DFT results

Compound & Theory & Remark & Result \\
\hline
elementary step Ru(OH)* + * → RuO* + H* on Ru(101̄1) & rev-vdW-DF2 & a much lower path may exist & TS O···H distance (bond cleavage) 1.24 Å; modulus of the imaginary harmonic frequency of the transition structure on a rigid slab 1241 1/cm; net Bader charge on the adsorbate in the activated complex -0.50 e; zero-point energy contribution to the forward activation barrier -0.17 eV \\
elementary step CHC(C)OH* + * → CHC(C)O* + H* on Rh(211) & rev-vdW-DF2 & - & TS O···H distance (bond cleavage) 1.46 Å; modulus of the imaginary harmonic frequency of the transition structure on a rigid slab 1112 1/cm; net Bader charge on the adsorbate in the activated complex -0.50 e; zero-point energy contribution to the forward activation barrier -0.18 eV \\
surface reaction MoO(OH)Br₂(a) → MoO₂Br₂(a) + H(a) on the Si termination of hexagonal MoSi₂(101̄1) & rev-vdW-DF2 & - & TS O···H distance (bond cleavage) 1.36 Å; modulus of the imaginary harmonic frequency of the transition structure on a rigid slab 1380 1/cm; net Bader charge on the adsorbate in the activated complex -2.24 e; zero-point energy contribution to the forward activation barrier -0.18 eV \\
elementary step HCOOH* + * → HCOO* + H* on Mo(110) & rev-vdW-DF2 & - & TS O···H distance (bond cleavage) 1.27 Å; modulus of the imaginary harmonic frequency of the transition structure on a rigid slab 1339 1/cm; net Bader charge on the adsorbate in the activated complex -1.17 e; zero-point energy contribution to the forward activation barrier -0.19 eV \\
elementary step CH₃OH* + * → CH₃O* + H* on Ir(111) & rev-vdW-DF2 & - & TS O···H distance (bond cleavage) 1.46 Å; modulus of the imaginary harmonic frequency of the transition structure on a rigid slab 931 1/cm; net Bader charge on the adsorbate in the activated complex -0.17 e; zero-point energy contribution to the forward activation barrier -0.21 eV \\
the reaction H2O* + O* → 2 OH* on Co/Si-terminated CoSi2(110) & rev-vdW-DF2 & - & TS O···H distance (bond cleavage) 1.19 Å; TS H···O distance (bond formation) 1.29 Å; modulus of the imaginary harmonic frequency of the transition structure on a rigid slab 715 1/cm; net Bader charge on the adsorbate in the activated complex -1.65 e; zero-point energy contribution to the forward activation barrier -0.10 eV \\